NbRu$_6$Al$_5$ (Immm) / r2SCAN+SOC / density of states within about 0.4 eV of the Fermi energy: 0.625 states/eV per atom
WIr$_2$Al, slab cut parallel to the (110) plane, about 10 Å thick, with Cu for the outermost Al / PBEsol / mean nearest-neighbour distance: 2.580 angstrom / separation of the outermost nuclei along the surface normal: 8.297 angstrom / nearest-neighbour separation between a substitutional atom and the host film: 2.692 angstrom
Ti$_5$RhCo$_4$(101) surface (P4/mmm), 11.5 Å film / PBEsol / mean nearest-neighbour distance: 2.463 angstrom / height difference between the highest and lowest nuclei in the film: 10.79 angstrom / minimum interatomic distance: 2.343 angstrom
Ba2AuIn4Ge3 (P-4m2), neutral Ge vacancy (4-fold site), 30-atom cell, from the pure elements / HSE06 (remark: doubtful: it includes the strain energy of another functional's geometry) / energy of formation: -0.09 eV
LaZnSi (P6$_3$/mmc), neutral C$_{\mathrm{i}}$, 36-atom cell, from the pure elements / r2SCAN / energy of formation: 1.21 eV
SrCu2Si2 (I4/mmm), (100) surface, 8.3 Å film / r2SCAN+D3(BJ)-ATM+SOC / workfunction: 3.85 eV
NaO$_2$Cl(010) surface (C2/c), 12.9 Å film / HSE06 / theoretical lowest direct band-gap energy E$_{dir}$: 4.319 eV
Li$_4$BaBi$_2$(10-11) surface (R-3m), 12.4 Å film / LDA / CBM depth below vacuum: 2.61 eV